First-principles data

layered hexagonal (held flat) Al0.75Sc0.25N with Zr on 6.25% of the cation sites and compensating vacancies on 2.08% of the cation sites, clamped to the wurtzite phase's (0001) plane at +1% biaxial strain, one quasi-random Al32Sc12Zr3N48 cell by r²SCAN+rVV10 (remark: not checked against measurements) -> energy relative to the wurtzite film 148.9 meV per formula unit
layered hexagonal phase of ZnO with a beryllium cation fraction of 8.33%, constrained to stay flat, film constrained in plane to the (0001) net of the wurtzite phase, equibiaxial strain -3%, alloy modeled by one Zn44Be4O48 SQS by HSE06 on r²SCAN+rVV10 geometries (remark: not checked against measurements) -> energy relative to the wurtzite film 328.4 meV per formula unit
layered hexagonal phase of ZnO with a cadmium cation fraction of 8.33%, constrained to stay flat, film constrained in plane to the (0001) net of the wurtzite phase, equibiaxial strain -3%, alloy modeled by one Zn44Cd4O48 SQS by HSE06 on r²SCAN+rVV10 geometries (remark: not checked against measurements) -> energy relative to the wurtzite film 363.0 meV per formula unit
layered hexagonal (held flat) AlN with O on 6.25% of the anion sites and compensating vacancies on 2.08% of the cation sites, clamped to the wurtzite phase's (0001) plane at -1% biaxial strain, Al47N45O3 cell by r²SCAN+rVV10 (remark: not checked against measurements) -> energy relative to the wurtzite film 482.8 meV per formula unit
layered hexagonal phase of AlN containing magnesium at 16.7% and titanium at 16.7% of the cation sites, constrained to stay flat, film constrained in plane to the (0001) net of the wurtzite phase, equibiaxial strain +3%, alloy modeled by one Al32Mg8Ti8N48 SQS by r²SCAN+rVV10 (remark: not checked against measurements) -> energy relative to the wurtzite film 67.9 meV per formula unit
layered hexagonal phase of AlN containing calcium at 8.33% and zirconium at 8.33% of the cation sites, constrained to stay flat, film constrained in plane to the (0001) net of the wurtzite phase, equibiaxial strain -2%, alloy modeled by one Al40Ca4Zr4N48 SQS by LDA (remark: not checked against measurements) -> energy relative to the wurtzite film 474.8 meV per formula unit
layered hexagonal (held flat) AlN with Zn on 8.33% of the cation sites and Zr on 8.33% of the cation sites, clamped to the wurtzite phase's (0001) plane at +1% biaxial strain, one quasi-random Al40Zn4Zr4N48 cell by HSE06 on r²SCAN+rVV10 geometries (remark: not checked against measurements) -> energy relative to the wurtzite film 287.9 meV per formula unit
layered hexagonal phase of AlN with an yttrium cation fraction of 8.33%, constrained to stay flat, film constrained in plane to the (0001) net of the wurtzite phase, equibiaxial strain -3%, alloy modeled by one Al44Y4N48 SQS by LDA (remark: not checked against measurements) -> energy relative to the wurtzite film 623.1 meV per formula unit
layered hexagonal (held flat) AlN with Y on 33.3% of the cation sites, clamped to the wurtzite phase's (0001) plane at -3% biaxial strain, one quasi-random Al32Y16N48 cell by LDA (remark: not checked against measurements) -> energy relative to the wurtzite film 478.9 meV per formula unit
layered hexagonal phase of GaN with an indium cation fraction of 8.33%, constrained to stay flat, film constrained in plane to the (0001) net of the wurtzite phase, equibiaxial strain -2%, alloy modeled by one Ga44In4N48 SQS by r²SCAN+rVV10 (remark: not checked against measurements) -> energy relative to the wurtzite film 666.3 meV per formula unit
layered hexagonal phase of AlN containing magnesium at 8.33% and silicon at 8.33% of the cation sites, constrained to stay flat, film constrained in plane to the (0001) net of the wurtzite phase, equibiaxial strain -1%, alloy modeled by one Al40Mg4Si4N48 SQS by HSE06 on r²SCAN+rVV10 geometries (remark: not checked against measurements) -> energy relative to the wurtzite film 495.3 meV per formula unit
layered hexagonal phase of GaN containing magnesium at 16.7% and zirconium at 16.7% of the cation sites, constrained to stay flat, film constrained in plane to the (0001) net of the wurtzite phase, equibiaxial strain 0%, alloy modeled by one Ga32Mg8Zr8N48 SQS by LDA (remark: not checked against measurements) -> energy relative to the wurtzite film 325.9 meV per formula unit
layered hexagonal phase of GaN with an indium cation fraction of 16.7%, constrained to stay flat, film constrained in plane to the (0001) net of the wurtzite phase, equibiaxial strain -1%, alloy modeled by one Ga40In8N48 SQS by HSE06 on r²SCAN+rVV10 geometries (remark: not checked against measurements) -> energy relative to the wurtzite film 596.7 meV per formula unit
O-doped layered hexagonal Al0.75Sc0.25N, held flat, with O on 6.25% of anion sites and 2.08% of cation sites vacant for compensation, film constrained in plane to the (0001) net of the wurtzite phase, equibiaxial strain +2%, alloy modeled by one Al35Sc12N45O3 SQS by PBEsol (remark: not checked against measurements) -> energy relative to the wurtzite film 125.7 meV per formula unit
h-BN-like AlN with 6.25% Zr and 2.08% compensating vacancies on the cation sublattice, constrained to be planar, film constrained in plane to the (0001) net of the wurtzite phase, equibiaxial strain +1%, alloy modeled by one Al44Zr3N48 SQS by LDA (remark: not checked against measurements) -> energy relative to the wurtzite film 228.3 meV per formula unit